{"compound": "Al5P3As2", "space_group": "Cm, No. 8", "method": "r2SCAN meta-GGA", "hole mass (harmonic mean over directions) [m_e]": 0.362}
{"compound": "CaSrO2", "space_group": "R-3m, No. 166", "method": "DFT-LDA", "hole mass (harmonic mean over directions) [m_e]": 0.806}
{"compound": "SrBaCl4", "space_group": "P4/nmm, No. 129", "system": "superlattice period 2 + 2", "method": "GGA-PBEsol", "remark": "doubtful", "hole mass (harmonic mean over directions) [m_e]": 1.096}
{"compound": "gallium orthovanadate (GaVO4)", "space_group": "F-43m, No. 216", "method": "LAK", "remark": "doubtful", "hole mass (harmonic mean over directions) [m_e]": 2.911}
{"compound": "Ba3P2O2Se6", "space_group": "P-3m1, No. 164", "method": "r²SCAN+rVV10", "remark": "doubtful", "hole mass (harmonic mean over directions) [m_e]": 0.616}
{"compound": "WMoNaCs3O8", "space_group": "P3m1, No. 156", "method": "r2SCAN meta-GGA", "remark": "doubtful", "hole mass (harmonic mean over directions) [m_e]": 4.153}
{"compound": "AgBa2As", "space_group": "R3m, No. 160", "method": "AK13", "remark": "doubtful", "hole mass (harmonic mean over directions) [m_e]": 2.022}
{"compound": "Ti2HfBa3O9", "space_group": "P-3m1, No. 164", "method": "GGA-PBEsol", "remark": "doubtful", "hole mass (harmonic mean over directions) [m_e]": 1.185}